First-principles data

| Formula | Space group | Case | Functional | Remark | Result |
|---|---|---|---|---|---|
| LaIr2Si (010) | #63 | terminated by Ir over La | r²SCAN | - | mean of the two principal surface stresses (tension positive) 2.2 N/m |
| bixbyite In2O3 | Ia-3 | C on O's site next to Mo on In's site | HSE06 | the host may rearrange around C_O–Mo_In(+8); C_O–Mo_In(+8) may not be converged; a level of C_O–Mo_In may be missing; shallow levels aren't counted | max. stable charge state 8 e |